First-principles data

perovskite SrTiO3:Nd,Al (4 Nd_Sr + 4 Al_Ti per 8 f.u.), one SQS, stress-free, space group Cc by r²SCAN+rVV10 (remark: not checked against measurements) => effective number of neighbours coordinating neodymium 10.1, greatest distance of any Nd atom from its ideal site 0.17 Å, mean Ti–X distance (X = bonded atom) 1.940 Å, d_min of Ti bonds 1.910 Å, effective number of neighbours coordinating titanium 6, greatest distance of any Ti atom from its ideal site 0.03 Å